Simulation summary

S diffusion into the Pd(111) surface (1.7 S/nm², most stable surface site → most stable subsurface site within the top 2.15 Å) was studied in r2SCAN+rVV10 on rescaled rev-vdW-DF2 geometries (remark: not checked against measurements), where its overall barrier (without zero-point energy) equals 1.71 eV.

The etch step (*O)SiF3 + HF(g) + NH3(g) → *OH + NH3(g) + SiF4(g) (HF breaking the last Si-O back bond, with NH3 as the proton's relay; once the site has reacted with 2 HF) on α-quartz SiO2(10-10) with 7.6 vicinal silanols per nm² (1.31 nm² cell) was studied in HSE06-D3(BJ)//r2SCAN+rVV10 with a CCSD(T) cluster correction (remark: r2SCAN+rVV10 missed its lab check on barriers; a better way to the gas may need less; a higher saddle may lie on the way; a proton is already shared or passed in the adsorbed state), where its overall barrier (largest rise from any state to a later one, desorption included) equals 1.48 eV.

Within ωB97M-V//r2SCAN+rVV10, the ligand transfer F* + PCl3 → Cl* + PFCl2, which hands Cl to a top Zn atom (originally bonded to 4 F and 1 O) on fluorinated ZnO(10-10) in the wurtzite structure, 11.9×10¹⁴ F/cm² (periodic surface cell, 1.34 nm² in area) (remark: r2SCAN+rVV10 missed its lab check on barriers; a higher saddle may lie on the way; the barrier may be largely the molecule's release from another site; the product has a lower form; the surface is metastable, as it has a lower form) is found to have an overall barrier (largest rise from any state to a later one, desorption included) of 0.65 eV.

Within r2SCAN+rVV10 on rescaled rev-vdW-DF2 geometries, F diffusion into the Si-terminated ZrSi2(021) surface (axes c < a < b, 1.6 F atoms/nm², from its most stable site up to 2.58 Å deep to that 2.58 to 5.16 Å deep) (remark: not checked against measurements; the saddle leads to a state with a displaced host atom) is found to have an overall barrier (without zero-point energy) of 0.82 eV.

Within RPBE on rescaled rev-vdW-DF2 geometries, out-diffusion of oxygen at the (0001) face of ruthenium (adsorbed oxygen at 10.5 atoms per nm² (6 per cell), only the most loosely bound atom below the surface, moving from its most favorable site between 2.15 and 4.3 Å deep to the most favorable one at most 2.15 Å deep) (remark: not checked against measurements) is found to have an overall barrier (without zero-point energy) of 1.23 eV.

Within r2SCAN+rVV10 on rescaled rev-vdW-DF2 geometries, inward diffusion of F at the Cu(110) surface (1.8 F atoms/nm², from its most stable site on the surface to that 2.15 to 4.3 Å deep) (remark: not checked against measurements; has an imaginary mode, so a lower structure may lie near; a whole plane shifted sideways, so it may depend on the slab's size; the saddle leads to a state with a displaced host atom) is found to have an overall barrier (without zero-point energy) of 3.49 eV.

The reaction O-H* + Hf(NEtMe)4 → O-Hf(NEtMe)3* + HNEtMe (first ligand exchange) on monoclinic HfO2(-111) hydroxylated to 2.3 terminal OH/nm² and 2.3 bridging OH/nm², with 2.3 H2O/nm² (simulation box cross-sectional area: 1.31 nm2) was studied in RPBE//r2SCAN+rVV10 (remark: r2SCAN+rVV10 missed its lab check on barriers; other bonds change too; the path ends above the lowest product, and the step's own rise may be far lower), where its overall barrier (largest rise from any state to a later one, desorption included) equals 1.27 eV.

The reaction (O)2Zr(NMe2)2* + H2O → (O)2Zr(NMe2)(OH)* + HNMe2 (co-reactant's ligand exchange; following O-H* + Zr(NMe2)4 → O-Zr(NMe2)3* + HNMe2 and then O-H* + O-Zr(NMe2)3* → (O)2Zr(NMe2)2* + HNMe2; the grafted Zr is bonded to four O of the surface) on hydroxylated monoclinic ZrO2(-111), with 4.5 bridging OH per nm² (1.33 nm² cell) was studied in RPBE//r2SCAN+rVV10 (remark: r2SCAN+rVV10 missed its lab check on barriers; a higher saddle may lie on the way; the path ends above the lowest product, and the step's own rise may be far lower; the saddle covers only a later part of the step), where its overall barrier (largest rise from any state to a later one, desorption included) equals 0.65 eV.